Computed values

Y2Be2SiO7 (P-421m, No. 113) by r2SCAN meta-GGA -> energy of formation -3.4 eV per atom
AcPd (Fm-3m, No. 225), (100) surface plane by DFT (PBE) -> surface energy 0.6 J/m²
niobium-doped WSe2 with a dopant concentration of 10^19.5 cm⁻³, grown at 700 °C and anion share 0.5 by VASP (PBEsol) -> log10 of the holes per cm³ 19.39, supersaturation -0.680 eV
TlBiO2 (C2/c, No. 15) by r2SCAN meta-GGA -> energy of formation -1.1 eV per atom
beryllium-doped BP containing 40 mol% BAs, with a dopant concentration of 10^18.5 cm⁻³, after growth in 10^−3 bar of hydrogen at 900 °C and anion share 0.25 followed by annealing at 575 °C by VASP (PBEsol with hybrid band edges) -> log10 of the holes per cm³ 18.27, supersaturation -0.154 eV
Ge solute in (001)-oriented Si (−2.3% strain) in contact with Sb at Δμ = −0.33 eV by our DFT code (r²SCAN) -> surface energy 0.691 J/m², clearing potential -1.01 eV, distance to a phase boundary 0.68 eV, segregation energy -0.0570 eV
MgPtAs (F-43m, No. 216) by r2SCAN meta-GGA -> volume 19 Å³ per atom
Na3Sc2O4F (R-3m) by GW (G0W0@r²SCAN) -> calculated band gap 7.1 eV
Ag3TaSe4 (P-43m, No. 215) by HSE06 hybrid DFT -> calculated least direct gap 2.92 eV
Rb2Cu9S6 (P-3m1, No. 164) by r2SCAN meta-GGA -> calculated band gap 0.0 eV
+1 charge state of ClV with one carbon atom in a back position in 3C-SiC strained by (−2, −1.5, −1)% by VASP (HSE06) -> zero-field splitting D 2700 MHz, rhombic splitting E 578 MHz, contact coupling a of ¹³C at C1 61.5 MHz, dipolar coupling b of ¹³C at C1 30.6 MHz
CaBe2P2 (P-3m1, No. 164), (01-11) surface plane by r2SCAN meta-GGA -> ionization potential 3.9 eV
(10-12) twin boundary in Ru with segregated Be by DFT (PBE) -> work of separation 5.33 J/m², embrittling potency 0.193 eV per solute, segregation energy of the least bound solute -1.10 eV, boundary expansion 0.314 Å
Hf2Ni3Ge4 (Cmce) by r2SCAN meta-GGA -> net moment 0.0 μB per atom
kesterite Cu2ZnGeS4 (I-4) by HSE06+D3 -> volume 18 Å³ per atom
NaMg2Hf2C (P-3m1) by r2SCAN meta-GGA -> net moment 0.0 μB per atom